rev-vdW-DF2 predicts that SiCl4 on the clean (001) surface of tetragonal β-Mo2N-type W2N (0.68 intact molecules per nm²) (remark: the surface is metastable, as it has a lower form; at best metastable, as a reacted form is lower in r2SCAN+rVV10; a bond of the surface opens) has a shortest bond length between an Cl atom of the adsorbate and an W atom of the surface of 2.49 Å. transition-state theory on ωB97M-V//r²SCAN+rVV10 predicts that the reaction O-H* + Mo(MeCp)(CO)2(NO) → O-Mo(CO)2(NO)* + MeCpH (Mo(MeCp)(CO)2(NO) = dicarbonyl(methylcyclopentadienyl)(nitrosyl)molybdenum) at a full inhibitor layer of (dimethylamino)trimethylsilane (bound by SiMe3(NMe2) + H* → SiC3H9* + C2H7N; 2.7 per nm²) on amorphous Al2O3 surface with an OH density of 7.2 nm⁻² (1.11 nm² periodic slab, gas held at 10 Pa) (remark: not checked against measurements; from a constrained structure, not a true saddle; one patch of a glass that a learned potential made; the slab has a lower form; with estimated vibrations) has a log10 of the site-normalized net reaction rate in s⁻¹ at 150 °C, with competing channels neglected of -22.5, a log10 of the site-normalized net reaction rate in s⁻¹ at 250 °C, with competing channels neglected of -18.6 and a log10 of the site-normalized net reaction rate in s⁻¹ at 350 °C, with competing channels neglected of -16.0. HSE06 on r²SCAN geometries gives an H atom (neighbours Ga at 1.58 Å (which has 3 O), In at 2.10 Å (5 O); nearest O at 2.61 and 2.84 Å) at an O vacancy holding one H (charge 0; as H on metal; the missing O was bonded to 1 In and 2 Ga; nearest metals Ga at 1.8 Å, Ga at 2.0 Å, In at 2.1 Å, Ga at 3.6 Å and Ga at 3.6 Å) in amorphous oxide of In and Ga in the atomic ratio 1:5 (remark: a learned potential made the glass; it may ionize in a larger cell; this form is never the stable one in HSE06) a s-projected atomic spin population (PAW sphere) of 0.016 electrons. transition-state theory on r²SCAN+rVV10 gives tetrakis(tert-butoxo)hafnium adsorbed on a full inhibitor layer of butylphosphonic acid (bound by BuPO3H2 + OH* → PC4H10O3* + H2O; 3.4 per nm²) on amorphous SiO2 surface with an OH density of 4.1 nm⁻² (surface cell area 1.45 nm²) (remark: not checked against measurements; crowded by its periodic images; one patch of a glass that a learned potential made; the slab has a lower form; with estimated vibrations) an Arrhenius activation energy of molecular desorption at 250 °C of 0.85 eV, a log10 of the attempt frequency for molecular desorption in s⁻¹ at 250 °C of 20.8, a decadic logarithm of the molecular desorption rate constant in s⁻¹ at 150 °C of 10.7 and a decadic logarithm of the molecular desorption rate constant in s⁻¹ at 250 °C of 12.7. ωB97M-V//ωB97X-D3(BJ) gives the gas-phase dissociative ionization e⁻ + BMeF2 → BF2 + CH3⁺ + 2 e⁻ (remark: not checked against measurements) a 0 K thermochemical threshold energy of 14.50 eV. optB88-vdW//r²SCAN+rVV10 gives the reaction HfCpCl3 → C5H4Cl3Hf* + H* (by C-H scission; HfCpCl3 = trichloro(cyclopentadienyl)hafnium) at a full inhibitor layer of acetylacetone (enol) (bound by Hacac → C5H7O2* + ½ H2; 2.5 per nm²) on bare (0001) face of ruthenium (surface cell area 1.57 nm²) (remark: not checked against measurements; the inhibitors move aside, over an unknown barrier) an E_TS relative to the separated reactants of 0.08 eV, an energy barrier with respect to the adsorbed state of 0.94 eV, a transition-state destabilization by the inhibitor (positive if raised), inhibited minus uninhibited surface at their respective best sites of 1.80 eV and an energy of the adsorbed products relative to the separated reactants of -0.77 eV. DFT (r2SCAN) gives the V_Si–O complex in dipalladium silicide [P-62m, #189] (the lowest of the inequivalent Si sites, O next to 1 Si, host Si displaced off the lattice sites, including the vacancy's formation, O taken from O2 gas, removed Si referred to the pure element) (remark: not checked against measurements) a solution energy without ZPE correction of 1.12 eV and a ZPE-corrected solution energy of 1.13 eV. harmonic transition-state theory on r²SCAN+rVV10//rev-vdW-DF2 predicts that the dissociation of adsorbed CH2NHC into adsorbed CHNHC and H on Ni(111) (remark: the same calculation in rev-vdW-DF2 missed its lab check on barriers) has a log10 of the forward rate constant in s⁻¹ at 200 °C of 6.8, a log10 of the forward rate constant in s⁻¹ at 300 °C of 7.9, a log10 of the forward rate constant in s⁻¹ at 400 °C of 8.7 and a log10 of the reverse rate constant in s⁻¹ at 300 °C, per site at unit coverages of 8.0. hybrid DFT (HSE06) gives H_i in a-In-Zn-O (In:Zn = 5:1) (Δμ = 0 relative to ½H2, E_F = CBM, sample 3 with 174 atoms) (remark: a learned potential made the glass; not checked against measurements) an E_f at the most stable site (q = +1) of -1.70 eV and an E_form at the most stable site (q = -1, hydride only for q = -1) of 0.82 eV. DFT-PBEsol gives SrCu2Si2 [I4/mmm, #139] (remark: not checked against measurements) a ρλ along the a axis at constant λ of 13.8 ×10⁻¹⁶ Ω m², a ρ₀λ product along c (constant mean free path approximation) of 10.0 ×10⁻¹⁶ Ω m² and a (ρ₀λ)_avg, average over transport directions, constant mean free path of 12.3 ×10⁻¹⁶ Ω m². LAK ΔSCF on r²SCAN geometries predicts that an In atom (with a share of the trapped electrons; neighbours O at 2.14, 2.20, 2.20, 2.23 and 2.31 Å; nearest metal Zn at 3.02 Å; 4.45 Å from the defect) at interstitial H (charge -1; as a hydroxyl; nearest metals Zn at 2.3 Å, Zn at 2.4 Å, In at 2.7 Å, Zn at 2.7 Å and Zn at 2.8 Å) in amorphous oxide of In and Zn in the atomic ratio 1:3 (remark: not checked against measurements; a learned potential made the glass; it may ionize in a larger cell; metals trap two of the electrons, and in HSE06 such forms are almost never as stable as charge +1; without the cell's charged background, about 0.2 eV higher per unit of positive charge) has an In 3d binding energy relative to the average for indium in the defect-free film of -0.20 eV. LC-ωPBE-D3(BJ)/SMD//B3LYP-D4 with no outer waters and a literature proton hydration energy gives the dissociation HNO3 ⇌ NO3⁻ + H⁺ in water (ligand, in any protonation state: nitrate) (remark: the same calculation in ωB97M-V/SMD missed its lab check; the method's mean absolute error on like measurements is 3.8 log units) an acidity constant pK_a at 25 °C of -3.7. transition-state theory with Eckart tunneling on PBE0-D3(BJ)//ωB97X-D3(BJ) predicts that the gas-phase reaction MoO2Br2 + Si(OCH3)(OSiH3)3 → MoO2(OSi(OSiH3)3)Br + CH3Br (second reactant: a molecular model of a methoxy group; surface modeled: silica) (remark: not checked against measurements) has a log₁₀[k_∞(100 °C)/(cm³ molec⁻¹ s⁻¹)] of -44.5, a log₁₀[k_∞(200 °C)/(cm³ molec⁻¹ s⁻¹)] of -38.8, a log₁₀[k_∞(300 °C)/(cm³ molec⁻¹ s⁻¹)] of -34.9 and a log₁₀[k_∞(400 °C)/(cm³ molec⁻¹ s⁻¹)] of -32.2. DFT (r2SCAN) gives substitutional Pt paired with substitutional Ga in diamond cubic elemental silicon [Fd-3m, #227] (N↑ − N↓ equivalent to 1 μB at q = 0 and 0 μB at q = -1) (remark: the spin is unsure; such barriers missed their lab check, and real ones can be far lower) a Marcus activation energy for electron capture by the defect in charge state 0 of 0.00 eV and a Marcus hole-capture barrier, q = -1 of 0.38 eV. rev-vdW-DF2 predicts that CH3CH(CH2)NCHCNC on δ-Ni2Si(100), Ni-terminated, in the b < a < c axis setting has a Bader charge on the adsorbate (net) of -1.25 e, a work-function difference between the surface with and without the adsorbate, one adsorbate per 1.05 nm² of -0.58 eV and a highest adsorbate normal-mode frequency (harmonic approximation) of 3022 cm-1. harmonic transition-state theory on r²SCAN+rVV10//rev-vdW-DF2 predicts that CH4 dissociation to CH3 + H on Rh(111) with 7.9 preadsorbed CH3 per nm² (supercell area of 1.01 nm²) (remark: the same calculation in rev-vdW-DF2 missed its lab check on clean surfaces' barriers; the layer rearranges into a higher form than its reference, and a lower one may exist; the barrier may be too high, as the path starts above the reactants' lowest state; the search may have missed a lower arrangement of the layer; the slab's lower magnetic state isn't used) has a log10 of the reverse rate constant in s⁻¹ at 300 °C, per site at unit coverages of 10.2. r²SCAN-D4/SMD//B3LYP-D4 predicts that neutral aqueous hydrolysis of SiH(OH)2–GeH3 (a cluster mimicking SiGe) at the Si–Ge bond (associative pathway in pure water, 3 extra explicit H2O) (remark: this method missed its lab check; the change with temperature is unreliable; a lower path may exist; ωB97M-V's barriers for Ge and SiGe are far above those from measured etch rates) has a log10 of the per-bond transition state theory rate in s⁻¹ at 80 °C in pure H2O of 1.4 and a log10 of the per-bond transition state theory rate in s⁻¹ at 160 °C in pure H2O of 2.3. DFT (r2SCAN) predicts that Co substituting for Si in 4H-carborundum (hexagonal Si site, spin moment 3 μB in charge state 0 and 4 μB in charge state -1, metastable in charge state 0) (remark: the spin is unsure; a lower electronic state was found; from an extrapolated curve; such barriers missed their lab check, and real ones can be far lower) has a classical barrier to hole trapping by the defect in charge state -1, from configuration-coordinate curves of 0.42 eV. spin-polarized r²SCAN+rVV10 on geometries relaxed without spin gives a (001)-oriented SrRuO3/P4mm-BaTiO3/SrRuO3 heterostructure with SrO-terminated electrodes under short-circuit boundary conditions (abrupt interfaces, cubic-phase perovskite SrRuO3 strained to match a single-domain, TiO2-terminated film of 25 cation planes) (remark: the same calculation in HSE06 missed its lab check; a band edge is near the Fermi level in r2SCAN+rVV10, so carriers may spill into the film) an electron injection barrier at the electrode from which the polarization points away of 1.13 eV, a Φ_n (P pointing toward the interface) of 0.20 eV, a p-type SBH (polarization away from the interface) of 1.08 eV and a Schottky barrier for holes Φ_Bp (P toward the contact) of 2.01 eV. DFT (r2SCAN) predicts that a Zn atom (neighbours O at 1.93, 1.95 and 1.99 Å; H at 1.72 Å; nearest metal Zn at 2.85 Å; 1.72 Å from the defect) at an O vacancy holding one H (charge -1; as H on metal; the missing O was bonded to 2 In and 2 Zn; nearest metals Zn at 2.1 Å, In at 2.2 Å, In at 2.3 Å, Zn at 2.3 Å and Ga at 3.4 Å) in low-density amorphous InGaZnO4 (5.24 g/cm³) (remark: such values missed their lab check; a learned potential made the glass; it may ionize in a larger cell; metals trap two of the electrons, and in HSE06 such forms are almost never as stable as charge +1) has a ⁶⁷Zn C_Q of 16.3 MHz and an electric-field-gradient (EFG) asymmetry η of 0.82. DFT (r2SCAN) predicts that Pt2Mo-type VNi2 [Immm] (remark: not checked against measurements) has a Sharvin conductance per unit area through the (111) plane of 1.33 ×10¹⁵ S/m² and a ballistic conductance per area, mean over all planes of 1.10 ×10¹⁵ S/m². ωB97X-D3(BJ) gives the metathesis reaction WO2Cl2 + AlH3 → WH(O)2Cl + AlH2Cl in the gas phase a ΔS_TS (298 K, 1 bar, singlet, step 2 of 2, vs. separated reactants) of -153.2 J/(mol K) and a zero-point energy contribution to the transition-state enthalpy relative to the separated reactants (singlet pathway, step 2 of 2) of 12.9 kJ/mol. binary-encounter-Bethe (BEB) theory on Hartree-Fock orbitals with an ωB97M-V threshold gives gaseous TiCl(NMe2)2 (name: chlorobis(dimethylamido)titanium) (remark: not checked against measurements; Hartree-Fock's electronic state may differ from DFT's) a total electron-impact ionization cross section at 8 eV of 0.161 Å², a total electron-impact ionization cross section at 10 eV of 0.491 Å², a total electron-impact ionization cross section at 12 eV of 1.15 Å², a total electron-impact ionization cross section at 15 eV of 3.16 Å², a total electron-impact ionization cross section at 20 eV of 7.78 Å² and a total electron-impact ionization cross section at 30 eV of 14.6 Å². hybrid DFT (HSE06) gives Sn substituting for Zn in wurtzite zinc monoxide (charge-state-specific ground-state geometry) (remark: not checked against measurements) a transition level ε(2+/+) measured from the VBM of 1.98 eV, a linear pressure coefficient of ε(+2/+1) − E_VBM of 5 meV/GPa and a rate of change with pressure of E_C − E_T for the (+2/+1) level of 11 meV/GPa. DFT (r2SCAN) gives interstitial O in amorphous Ga-Zn oxide (Ga:Zn = 1:5) (at a site where it rests at charge 0 as a peroxide ion, with O bonded to Ga at 1.94 Å, Zn at 2.05 Å, Zn at 2.23 Å, and O bonded to Zn at 1.97 Å, Zn at 2.14 Å) (remark: a learned potential made the glass; not checked against measurements, and a related check on crystals missed; a single hole may be bound too weakly; one site in one model; a lower form of another sort isn't counted) a correlation energy U of -0.38 eV. HSE06 (relaxed in HSE06) gives a single Cl-for-O substitution in an amorphous oxide with cation composition In:Ga:Zn = 2:3:1 (E_F at the conduction band edge, referenced to half the total energies of Cl2 and O2) (remark: a learned potential made the glass; not checked against measurements; some of its traps are shallow in r2SCAN, and may ionise in a larger cell) a formation energy standard deviation among defect sites, charge -1 of 0.59 eV. DFT (r2SCAN) gives a Mo interstitial defect in monoclinic hafnium dioxide (N↑ − N↓ equivalent to 1 μB at q = -3 and 0 μB at q = -4) (remark: one charge is never the lowest (negative U); one charge would lose its carrier to a band; such energies were too low in their lab check) a vertical optical transition energy for electron ionization at q = -4 of 0.69 eV. DFT (r2SCAN) predicts that an O atom (bonded to 2 In, 1 Ga and 1 Zn; 3.42 Å from the defect) at interstitial H (charge +1; as a hydroxyl; nearest metals Zn at 2.4 Å, Zn at 2.5 Å, Zn at 2.7 Å, Ga at 3.1 Å and Ga at 3.1 Å) in non-crystalline In–Ga–Zn oxide with [In]:[Ga]:[Zn] = 1:2:1 (remark: such values missed their lab check; a learned potential made the glass; the sign means little, as η is near 1) has a nuclear quadrupole coupling constant C_Q of ¹⁷O of -2.87 MHz and an electric-field-gradient (EFG) asymmetry η of 0.96. HISS gives an O vacancy near the interface of monoclinic HfO2(001) on amorphous SiO2 (0.2 Å into the monoclinic HfO2 from interface 1, at a site bonded to 2 Hf + 1 Si) (remark: one site in one model; one charge is only metastable; the defect moves or rebonds away from this site; the same calculation in HSE06 missed its lab check) a Fermi level above the monoclinic HfO2 VBM at which charge states +2 and +1 have equal formation energy of 7.07 eV. hybrid DFT (HSE06) predicts that C at an interstitial site near the interface between (1-100)-oriented 4H-SiC and its SiO2 overlayer (0.9 Å into the 4H-SiC from interface 1, bonded to 3 C at charge +2, bonded to 3 C + 1 Si at charge -4) (remark: one site in one model; includes a wider rearrangement of the stack; the defect moves or rebonds away from this site; not converged with the cell's size; an unsure charge correction; this method missed its lab check) has a (-2/-3) charge transition level above the VBM of amorphous SiO2 of 4.87 eV and an E_C − E_t (-2/-3, a-SiO2) of 2.61 eV. HSE06 on r²SCAN geometries predicts that an In atom (bonded to 6 O at 2.17 to 2.45 Å) in amorphous In-Ga-Zn oxide (In:Ga:Zn = 10:1:1) (defect-free, quenched sample 4) (remark: such values missed their lab check, which had only other elements; a learned potential made the glass) has a C_Q(¹¹⁵In) of -149 MHz. DFT (r2SCAN) gives an In atom (neighbours O at 2.07, 2.12, 2.17, 2.19 and 2.20 Å; nearest metal In at 3.19 Å; 3.43 Å from the defect) at an O vacancy (charge +1; the missing O was bonded to 4 In; nearest metals In at 2.0 Å, In at 2.2 Å, In at 2.3 Å, In at 2.7 Å and In at 3.4 Å) in amorphous-phase In2O3 (remark: a learned potential made the glass; it may ionize in a larger cell; this form is never the stable one in HSE06) a s-projected atomic spin population (PAW sphere) of 0.004 electrons, a p component of the local spin magnetization in the PAW sphere of 0.000 electrons and an atomic d spin population ρ_d within the PAW radius of 0.000 electrons.